First-principles data

| Crystal | Theory | Remark | Result |
|---|---|---|---|
| a-SiO2-Nb2O5-GeO2 (31 mol% GeO2 and 19 mol% Nb2O5, balance SiO2) | r2SCAN+rVV10 | a learned potential made the glass; the cells have voids | harmonic heat capacity (500 K) 0.689 J/(g K); harmonic heat capacity (600 K) 0.724 J/(g K) |
| a-Al2O3-SiO2-CaO (39.9 mol% Al2O3 and 9.8 mol% CaO, balance SiO2) | r2SCAN+rVV10 | a learned potential made the glass | harmonic heat capacity (100 K) 0.254 J/(g K); harmonic heat capacity (150 K) 0.416 J/(g K); harmonic heat capacity (200 K) 0.555 J/(g K); harmonic heat capacity (250 K) 0.669 J/(g K); harmonic heat capacity (300 K) 0.762 J/(g K); harmonic heat capacity (400 K) 0.897 J/(g K) |
| a-Ta2O5-TiO2-SiO2-La2O3 (29.1 mol% Ta2O5, 27.8 mol% SiO2 and 3.3 mol% La2O3, balance TiO2) | r2SCAN+rVV10 | a learned potential made the glass | harmonic heat capacity (100 K) 0.160 J/(g K); harmonic heat capacity (150 K) 0.242 J/(g K); harmonic heat capacity (200 K) 0.307 J/(g K); harmonic heat capacity (250 K) 0.357 J/(g K); harmonic heat capacity (300 K) 0.396 J/(g K); harmonic heat capacity (400 K) 0.450 J/(g K) |
| amorphous Ge45Se55 | r2SCAN+rVV10 | a learned potential made the glass | harmonic heat capacity (500 K) 0.322 J/(g K); harmonic heat capacity (600 K) 0.323 J/(g K) |
| a-Si0.24C0.48N0.11H0.17 (2.018 g/cm3) | r2SCAN+rVV10 | a learned potential made the glass | harmonic heat capacity (500 K) 1.19 J/(g K); harmonic heat capacity (600 K) 1.30 J/(g K) |
| a-Se49Sb34Ge17 | r2SCAN+rVV10 | a learned potential made the glass | harmonic heat capacity (500 K) 0.266 J/(g K); harmonic heat capacity (600 K) 0.267 J/(g K) |
| a-In0.89W0.11O1.665 | r2SCAN+rVV10 | a learned potential made the glass | harmonic heat capacity (500 K) 0.404 J/(g K); harmonic heat capacity (600 K) 0.416 J/(g K) |
| a-SiCaBON (26.9 at.% Si, 9.2 at.% Ca, 2.3 at.% B, 51.7 at.% O and 9.9 at.% N) | r2SCAN+rVV10 | a learned potential made the glass | harmonic heat capacity (100 K) 0.268 J/(g K); harmonic heat capacity (150 K) 0.418 J/(g K); harmonic heat capacity (200 K) 0.543 J/(g K); harmonic heat capacity (250 K) 0.645 J/(g K); harmonic heat capacity (300 K) 0.730 J/(g K); harmonic heat capacity (400 K) 0.857 J/(g K) |
| amorphous La51Al34Zr15 oxide | r2SCAN+rVV10 | a learned potential made the glass | harmonic heat capacity (100 K) 0.184 J/(g K); harmonic heat capacity (150 K) 0.270 J/(g K); harmonic heat capacity (200 K) 0.333 J/(g K); harmonic heat capacity (250 K) 0.380 J/(g K); harmonic heat capacity (300 K) 0.415 J/(g K); harmonic heat capacity (400 K) 0.459 J/(g K) |
| amorphous Zn69In20Ga6Si5 oxide | r2SCAN+rVV10 | a learned potential made the glass | harmonic heat capacity (500 K) 0.532 J/(g K); harmonic heat capacity (600 K) 0.547 J/(g K) |
| a-Te63Se20Ge17 | r2SCAN+rVV10 | a learned potential made the glass | harmonic heat capacity (100 K) 0.180 J/(g K); harmonic heat capacity (150 K) 0.203 J/(g K); harmonic heat capacity (200 K) 0.214 J/(g K); harmonic heat capacity (250 K) 0.219 J/(g K); harmonic heat capacity (300 K) 0.222 J/(g K); harmonic heat capacity (400 K) 0.225 J/(g K) |
| a-SiO2-TiO2-Al2O3-ZrO2 (26 mol% TiO2, 6.2 mol% ZrO2 and 4.2 mol% Al2O3, balance SiO2) | r2SCAN+rVV10 | a learned potential made the glass | harmonic heat capacity (500 K) 0.881 J/(g K); harmonic heat capacity (600 K) 0.932 J/(g K) |
| Ni63Al29Ta8 metallic glass | r²SCAN | a learned potential made the glass; some cells are partly ordered | harmonic heat capacity (500 K) 0.405 J/(g K); harmonic heat capacity (600 K) 0.410 J/(g K) |
| a-In0.66Sn0.34O1.67 | r2SCAN+rVV10 | a learned potential made the glass | harmonic heat capacity (100 K) 0.162 J/(g K); harmonic heat capacity (150 K) 0.236 J/(g K); harmonic heat capacity (200 K) 0.292 J/(g K); harmonic heat capacity (250 K) 0.334 J/(g K); harmonic heat capacity (300 K) 0.364 J/(g K); harmonic heat capacity (400 K) 0.401 J/(g K) |
| amorphous P5Te52Se43 | r2SCAN+rVV10 | a learned potential made the glass | harmonic heat capacity (500 K) 0.241 J/(g K); harmonic heat capacity (600 K) 0.242 J/(g K) |
| amorphous Sb20Te80 | r2SCAN+rVV10 | a learned potential made the glass | harmonic heat capacity (500 K) 0.196 J/(g K); harmonic heat capacity (600 K) 0.196 J/(g K) |